DFT results

We ran DFT (PBEsol) on O_{i}^0 in tetragonal SnIr2Sc3 in P4/mmm (24-atom cell) and found that its density of states within about 0.4 eV of the Fermi energy is 0.419 states/eV per atom.

We ran DFT (PBEsol) on Ti3Ag3Au in Cmcm and found that its density of states within about 0.4 eV of the Fermi energy is 0.667 states/eV per atom, its spin polarisation in the vicinity of the Fermi level is 8.03 %, its maximum atom-resolved spin moment is 0.310 Bohr magnetons and its enthalpy of mixing ΔH_mix from the I4/mmm end members Ti3Au4 and Ti3Ag4 is -9.204 meV/atom.

When Cd substituting for Sb (5-fold site) in La2PtNi4Sb3 in C222 (1 in 9) is calculated with SOGGA, the density of states within about 0.4 eV of the Fermi energy is 0.740 states/eV per atom.

When Ta_{Ti} (site 1 of 3) in trigonal Ga6Ti10C in P-31m (10% Ta) is calculated with mBEEF, the density of states within about 0.4 eV of the Fermi energy is 0.809 states/eV per atom.

We ran DFT-LDA on Zr_{Te}^0 (site 2 of 2) in monoclinic Zr2Te in C2/m (36-atom cell) and found that its density of states within about 0.4 eV of the Fermi energy is 0.941 states/eV per atom.

We ran LDA (VWN) on MnPt5 in C2/m (remark: not the ground state) and found that its density of states within about 0.4 eV of the Fermi energy is 1.157 states/eV per atom, its spin polarisation in the vicinity of the Fermi level is 23.80 % and its maximum atom-resolved spin moment is 3.656 Bohr magnetons.

We ran DFT (PBEsol) on tetragonal Bi3Pd12Cr in P4/mmm and found that its density of states within about 0.4 eV of the Fermi energy is 0.675 states/eV per atom, its spin polarisation in the vicinity of the Fermi level is 32.17 % and its maximum atom-resolved spin moment is 3.227 Bohr magnetons.

We ran HSE06 hybrid DFT on tetragonal Ga4Zn2Ta in I4/mmm and found that its density of states within about 0.4 eV of the Fermi energy is 0.312 states/eV per atom.